1. C12H32Br2NiO4S6 [#2]: r2SCAN+rVV10 avg. Bader charge (Ni) 0.78 e, avg. Bader charge (H) 0.21 e, avg. Bader charge (C) -0.10 e, avg. Bader charge (O) -1.24 e, avg. Bader charge (S) 0.00 e, avg. Bader charge (Br) -0.73 e
2. Ba8PdAu2 [#12]: DFT-r2SCAN avg. Bader charge (Ba) 0.74 e, avg. Bader charge (Pd) -2.05 e, avg. Bader charge (Au) -1.94 e
3. MnCoSb [#129]: DFT-r2SCAN avg. Bader charge (Mn) 0.66 e, avg. Bader charge (Co) -0.32 e, avg. Bader charge (Sb) -0.34 e
4. Rb3Tm2Cu4Br13 [#201]: r2SCAN+rVV10 avg. Bader charge (Rb) 0.87 e, avg. Bader charge (Tm) 2.01 e, avg. Bader charge (Cu) 0.55 e, avg. Bader charge (Br) -0.68 e
5. InAlTe3 [P21/c]: r2SCAN+rVV10 avg. Bader charge (In) 0.89 e, avg. Bader charge (Al) 1.98 e, avg. Bader charge (Te) -0.96 e
6. Na2WF7 [#15]: r2SCAN+U avg. Bader charge (Na) 0.92 e, avg. Bader charge (W) 3.20 e, avg. Bader charge (F) -0.72 e
7. Ti3IrO [#140]: DFT-r2SCAN avg. Bader charge (Ti) 1.42 e, avg. Bader charge (Ir) -2.74 e, avg. Bader charge (O) -1.51 e
8. Ca5Cu2Ir2O12 [#1]: r2SCAN+U avg. Bader charge (Ca) 1.60 e, avg. Bader charge (Cu) 1.09 e, avg. Bader charge (Ir) 1.94 e, avg. Bader charge (O) -1.17 e